Relaxed structures from a DFT study of a Si dangling bond (backed by three Si, a centre of the Pb family) near the interface of SiO2 on Si0.75Ge0.25(110) strained to Si

They can include metastable forms and reference structures, such as a clean host or a free molecule. Learned potentials proposed many of the starting structures, and made any amorphous part.

A reaction's end (FGe24H7O73Si128), relaxed in HSE06:
233
Lattice="10.8886 0 0 0 11.5491 0 -0.1192 0.8476 31.2664" pbc="T T T"
Si 1.456 4.099 0.605
Si 1.478 7.915 0.645
Si 1.522 0.348 0.721
Si 7.969 2.164 0.71
Si 2.837 6.011 0.729
Si 7.978 6.136 0.664
Si 6.649 8.044 0.814
Si 2.733 9.897 0.806
Si 7.997 9.969 0.794
Si 6.59 0.274 0.89
Si 2.894 2.254 0.857
Si 6.74 4.159 0.863
Si 9.496 2.209 2.531
Si 10.874 4.14 2.505
Si 9.483 6.054 2.503
Si -0.01 0.307 2.558
Ge 0.012 7.971 2.568
Si 9.505 9.934 2.601
Si 5.324 0.275 2.825
Si 4.052 2.221 2.849
Ge 5.42 4.158 2.825
Si 4.004 6.062 2.756
Ge 5.371 8.011 2.799
Si 3.977 9.926 2.781
Si 8.143 2.208 4.51
Si 1.268 4.181 4.522
Si 8.192 6.067 4.524
Si 1.224 0.281 4.585
Si 6.775 0.302 4.644
Si 2.651 6.063 4.642
Si 1.283 7.961 4.625
Ge 8.174 9.915 4.606
Ge 2.593 2.22 4.684
Si 6.852 4.153 4.688
Si 6.808 7.96 4.677
Ge 2.627 9.916 4.703
Si 10.834 0.258 6.54
Ge 9.452 2.183 6.514
Ge 10.851 4.167 6.521
Si 4.07 6.058 6.529
Si 9.484 6.107 6.489
Si 5.448 0.269 6.583
Ge 4.067 2.221 6.618
Si 5.458 4.161 6.575
Si 5.424 7.985 6.582
Si 10.85 7.995 6.564
Si 4.076 9.91 6.607
Si 9.498 9.901 6.589
Ge 8.109 6.075 8.44
Ge 1.336 0.278 8.493
Si 6.781 0.276 8.507
Si 8.109 2.202 8.493
Si 1.325 4.118 8.498
Si 6.761 4.114 8.509
Ge 2.705 6.064 8.492
Si 1.327 8.01 8.488
Si 6.737 8.02 8.534
Si 2.728 9.884 8.532
Si 8.133 9.909 8.505
Si 2.69 2.233 8.554
Si 9.478 2.196 10.408
Si -0.023 4.093 10.42
Si 4.068 6.098 10.442
Ge 9.536 6.072 10.409
Si 0.007 8.032 10.438
Si 9.503 9.91 10.416
Si 4 2.211 10.482
Ge 5.404 4.134 10.472
Si 5.42 7.998 10.487
Si 4.025 9.87 10.492
Ge 5.393 11.823 10.459
Si 10.841 11.829 10.452
Si 8.124 2.199 12.331
Si 2.666 2.193 12.404
Si 1.31 4.107 12.354
Si 6.776 4.1 12.419
Ge 2.664 6.075 12.357
Ge 8.127 6.061 12.392
Si 1.297 8.031 12.411
Si 6.737 8.001 12.438
Si 2.696 9.908 12.432
Ge 8.155 9.907 12.388
Si 1.335 11.812 12.366
Si 6.769 11.842 12.41
Si 4.049 2.174 14.304
Ge 9.514 2.222 14.258
Si 5.414 4.075 14.328
Si 0.002 4.158 14.295
Ge 4.096 6.073 14.327
Si 9.526 6.07 14.311
Si 5.41 11.83 14.326
Si -0.034 7.987 14.356
Si 5.417 8.044 14.392
Si 4.023 9.927 14.396
Si 9.48 9.87 14.374
Ge 0.011 11.785 14.355
Si 1.46 4.1 16.139
Ge 8.061 6.062 16.188
Si 2.778 2.17 16.262
Ge 8.189 2.195 16.272
Si 6.73 4.094 16.257
Si 2.726 6.038 16.256
Si 8.072 9.914 16.253
Si 6.745 11.828 16.255
Si 1.355 11.852 16.337
Ge 1.305 7.975 16.361
Si 6.682 8.03 16.381
Si 2.709 9.927 16.383
Si 0.177 4.197 18.039
Si 9.507 5.94 18.035
Si 4.116 2.182 18.21
Si 9.664 2.327 18.172
Si 5.442 4.11 18.226
Si 4.035 5.992 18.189
Si 10.655 7.971 18.238
Si 9.413 9.971 18.153
Si 5.449 11.795 18.217
Si -0.034 11.814 18.256
Si 5.286 7.949 18.36
Si 3.994 9.977 18.391
O 8.607 5.502 19.346
H 3.192 2.176 19.381
O 8.645 2.757 19.392
O 1.032 4.348 19.452
O 3.087 5.998 19.529
O 8.532 10.106 19.54
O 6.439 11.727 19.531
O 6.396 4.105 19.574
O 0.847 11.585 19.626
O 6.117 7.67 19.774
O 3.115 10.282 19.763
Si 7.97 4.131 19.928
Si 1.903 5.339 20.392
Si 0.271 7.914 20.518
Si 7.437 10.855 20.45
Si 1.757 10.647 20.584
O 1.011 6.542 20.991
O 1.064 9.247 20.983
H 9.843 7.94 21.181
Si 6.134 8.179 21.304
O 6.666 9.704 21.282
O 8.265 4.144 21.488
O 8.113 11.881 21.498
O 2.509 4.486 21.604
O 4.654 8.195 21.967
O 1.921 11.446 21.967
O 7.01 7.207 22.278
O 4.95 3.936 22.518
O 3.066 2.082 22.555
Si 3.352 3.666 22.676
Si 7.714 0.813 22.988
O 6.636 2.004 22.971
Si 8.709 4.588 22.952
O 9.181 6.143 23.045
Si 2.074 0.964 23.168
O 9.937 3.683 23.452
Si 8.098 7.268 23.494
Si 6.074 3.388 23.561
Si 4.447 8.319 23.569
O 0.706 1.67 23.677
O 8.418 8.86 23.654
O 6.993 11.145 23.728
O 9.034 1.234 23.794
O 7.339 4.368 23.81
O 3.22 9.296 23.889
Si 10.198 2.268 24.195
O 2.923 4.067 24.189
O 4.042 6.856 24.153
O 5.823 8.896 24.225
Si 7.221 9.71 24.385
O 2.721 11.774 24.461
H 0.475 9.194 24.727
O 0.873 10.04 24.928
O 5.303 3.219 24.984
Si 2.476 10.249 24.96
O 7.809 6.859 25.056
Si 3.867 3.787 25.479
Si 3.587 6.668 25.703
O 10.096 2.543 25.798
O 1.988 6.928 25.9
O 7.605 9.98 25.928
O 10.271 7.172 26.107
O 4.002 5.204 26.238
O 9.04 4.897 26.337
Si 8.795 6.495 26.291
O 3.164 2.718 26.439
O 3.07 9.972 26.44
H 6.226 12.079 26.424
O 4.414 7.77 26.498
Si 0.771 7.115 26.942
Si 9.46 3.467 26.964
Si 6.711 10.822 26.999
Si 4.128 9.126 27.343
O 5.532 9.86 27.461
O 8.164 2.811 27.695
O 8.145 7.069 27.654
O 0.96 8.461 27.809
O 1.437 1.428 27.914
Si 2.671 2.465 27.939
O 0.753 5.953 28.039
O 10.51 3.658 28.185
O 7.547 11.13 28.34
O 2.185 3.841 28.638
O 9.91 12.163 28.624
O 9.678 9.572 28.73
F 3.592 10.914 28.723
O 3.854 1.832 28.805
Si 0.764 4.576 28.848
O 3.767 8.465 28.797
H 2.662 10.789 28.878
Si 0.341 9.272 29.039
Si 0.563 12.252 29.04
Si 7.591 3.39 29.099
O 7.725 4.98 29.063
Si 7.526 6.563 29.052
O 1.136 10.71 29.12
Si 8.928 10.961 29.094
O 6.027 3.072 29.242
O 5.958 6.951 29.158
Si 4.765 7.787 29.868
Si 4.841 2.28 29.977
O 8.359 7.122 30.338
O 8.403 2.855 30.407
O 0.526 4.846 30.424
O 0.696 1.369 30.496
O 0.521 8.598 30.489
O 8.768 10.996 30.69
O 5.49 1.057 30.813
O 3.832 6.822 30.776
O 5.477 8.906 30.805
O 3.976 3.191 30.992
H 5.657 5.025 31.012
H 3.625 10.78 30.995

A reaction's end (FGe24H7O73Si128), relaxed in HSE06:
233
Lattice="10.8886 0 0 0 11.5491 0 -0.1192 0.8476 31.2664" pbc="T T T"
H 4.301 8.462 0.331
Si 1.512 4.106 0.543
Si 1.409 0.4 0.675
Si 7.952 2.157 0.681
Si 2.857 6.051 0.654
Si 8.003 6.061 0.654
Si 1.399 7.902 0.658
Si 2.893 2.219 0.791
Si 6.702 4.132 0.846
Si 6.777 8.019 0.812
H 3.865 8.109 0.825
Si 2.581 9.955 0.79
Si 8.077 9.957 0.808
Si 6.635 0.232 0.887
Si 9.483 2.242 2.507
Si 0.038 4.133 2.473
Si 9.504 6.017 2.494
Si 10.849 0.34 2.562
Ge -0.005 7.959 2.604
Si 9.53 9.942 2.631
Si 4.013 6.084 2.707
Si 3.946 9.947 2.741
Si 5.321 0.276 2.794
Si 4.037 2.215 2.802
Ge 5.397 4.158 2.809
Ge 5.392 8.04 2.762
Si 8.132 2.223 4.489
Si 1.288 4.183 4.504
Si 8.188 6.057 4.503
Si 1.223 0.299 4.569
Si 6.767 0.309 4.622
Si 2.668 6.07 4.609
Si 1.29 7.959 4.632
Ge 8.168 9.924 4.606
Ge 2.609 2.221 4.663
Si 6.833 4.156 4.674
Si 6.813 7.963 4.655
Ge 2.62 9.928 4.685
Si 10.832 0.266 6.525
Ge 9.449 2.192 6.492
Ge 10.857 4.171 6.5
Si 4.072 6.064 6.511
Si 9.483 6.108 6.471
Si 5.451 0.274 6.57
Ge 4.07 2.224 6.606
Si 5.455 4.166 6.569
Si 5.427 7.989 6.563
Si 10.848 7.997 6.561
Si 4.077 9.916 6.587
Si 9.5 9.908 6.583
Ge 8.112 6.079 8.428
Ge 1.334 0.283 8.48
Si 6.785 0.281 8.495
Si 2.69 2.237 8.54
Si 8.113 2.208 8.478
Si 1.325 4.123 8.484
Si 6.763 4.119 8.5
Ge 2.705 6.069 8.476
Si 1.325 8.015 8.483
Si 6.738 8.025 8.52
Si 2.728 9.888 8.515
Si 8.137 9.914 8.499
Si 10.843 0.284 10.443
Si 9.48 2.201 10.397
Si -0.02 4.098 10.411
Si 4.067 6.103 10.43
Ge 9.537 6.077 10.4
Si 0.009 8.036 10.436
Si 9.504 9.914 10.414
Ge 5.395 11.828 10.447
Si 4 2.216 10.47
Ge 5.404 4.139 10.462
Si 5.421 8.002 10.475
Si 4.026 9.874 10.477
Si 8.125 2.204 12.32
Si 1.312 4.113 12.348
Si 2.668 2.198 12.395
Si 6.775 4.105 12.412
Ge 2.668 6.079 12.352
Ge 8.127 6.065 12.385
Si 1.299 8.035 12.408
Si 6.736 8.005 12.432
Si 2.7 9.912 12.421
Ge 8.154 9.911 12.386
Si 1.337 11.815 12.358
Si 6.769 11.847 12.401
Ge 9.518 2.227 14.247
Si 4.05 2.179 14.297
Si 5.417 4.079 14.325
Si 0.005 4.164 14.292
Ge 4.096 6.077 14.329
Si 9.527 6.074 14.305
Ge 0.011 11.788 14.347
Si 5.412 11.835 14.319
Si -0.033 7.99 14.353
Si 5.421 8.046 14.391
Si 4.026 9.93 14.387
Si 9.479 9.872 14.373
Si 1.457 4.106 16.144
Ge 8.069 6.064 16.19
Si 6.751 11.833 16.247
Si 2.776 2.175 16.254
Ge 8.197 2.199 16.264
Si 6.737 4.096 16.253
Si 2.725 6.043 16.263
Si 8.073 9.916 16.257
Si 1.354 11.856 16.331
Ge 1.3 7.979 16.362
Si 6.684 8.029 16.386
Si 2.706 9.93 16.372
Si 9.511 5.942 18.044
Si 0.186 4.202 18.056
Si 4.115 2.184 18.2
Si 9.669 2.331 18.169
Si 5.446 4.109 18.22
Si 4.037 5.988 18.198
Si 10.653 7.978 18.246
Si 9.409 9.98 18.164
Si 5.448 11.799 18.203
Si -0.031 11.819 18.255
Si 5.281 7.95 18.365
Si 3.996 9.98 18.373
O 8.601 5.5 19.349
H 3.193 2.179 19.373
O 8.639 2.754 19.382
O 1.04 4.347 19.472
O 6.428 11.732 19.523
O 6.393 4.1 19.573
O 3.111 5.97 19.554
O 8.53 10.127 19.552
O 0.854 11.593 19.624
O 3.122 10.288 19.747
O 6.091 7.685 19.794
Si 7.967 4.125 19.926
Si 1.912 5.335 20.417
Si 0.283 7.926 20.524
Si 7.423 10.872 20.455
Si 1.771 10.657 20.576
O 1.025 6.554 20.993
O 1.081 9.258 20.983
H 9.858 7.956 21.19
Si 6.115 8.2 21.322
O 6.657 9.721 21.291
O 8.264 4.128 21.486
O 8.075 11.908 21.506
O 2.494 4.5 21.656
O 4.638 8.233 21.996
O 1.96 11.461 21.952
O 6.995 7.227 22.292
O 3.082 2.098 22.595
O 4.943 3.965 22.562
Si 3.348 3.684 22.728
Si 8.713 4.595 22.942
Si 7.695 0.83 23.004
O 6.604 2.01 23.017
O 9.178 6.153 23.011
Si 2.075 0.972 23.163
O 9.946 3.705 23.454
Si 8.103 7.272 23.492
O 0.695 1.679 23.63
Si 6.072 3.412 23.596
Si 4.453 8.344 23.601
O 8.426 8.861 23.674
O 9.026 1.261 23.78
O 7.351 4.38 23.81
O 7.013 11.152 23.764
O 3.23 9.303 23.979
Si 10.202 2.279 24.178
O 4.094 6.874 24.194
O 5.836 8.907 24.241
O 2.928 4.072 24.251
Si 7.233 9.711 24.411
O 2.67 11.777 24.476
H 0.404 9.178 24.828
O 0.805 10.046 24.849
O 5.324 3.275 25.034
Si 2.399 10.262 24.985
O 7.843 6.84 25.053
Si 3.881 3.813 25.542
Si 3.616 6.712 25.737
O 10.125 2.522 25.784
O 2.022 6.996 25.885
O 7.586 9.952 25.967
O 10.31 7.118 26.12
O 9.059 4.857 26.333
O 4.001 5.245 26.292
Si 8.826 6.455 26.283
H 6.613 0.728 26.424
O 3.223 2.711 26.5
O 4.416 7.852 26.537
O 2.889 10.004 26.514
Si 9.475 3.425 26.959
Si 0.812 7.047 26.951
Si 6.758 10.931 26.976
O 5.322 10.276 27.218
Si 4.104 9.255 27.28
O 8.175 7.025 27.643
O 8.167 2.763 27.66
O 1.426 1.301 27.849
O 0.913 5.781 27.919
O 0.956 8.326 27.913
Si 2.682 2.303 27.953
O 10.511 3.598 28.191
O 7.488 10.994 28.411
O 9.889 12.071 28.557
O 2.197 3.643 28.729
O 9.638 9.477 28.721
O 3.832 1.553 28.799
Si 0.814 4.47 28.828
O 3.913 8.791 28.824
Si 7.524 3.331 29.037
O 7.583 4.923 28.981
Si 7.482 6.513 29
O 5.921 6.954 29.018
Si 0.552 12.143 29
O 5.969 2.937 29.129
Si 0.302 9.204 29.08
Si 8.922 10.882 29.089
O 1.075 10.622 29.183
Si 4.849 7.888 29.793
Si 4.844 2.105 29.924
O 8.313 7.016 30.309
O 0.643 1.368 30.422
O 8.34 2.851 30.365
O 0.555 4.858 30.377
O 0.403 8.525 30.543
O 3.844 6.968 30.68
O 5.784 8.889 30.672
O 8.834 10.975 30.694
O 5.601 0.966 30.776
F 3.404 10.994 30.757
O 3.988 3.029 30.939
H 5.621 5.021 30.987
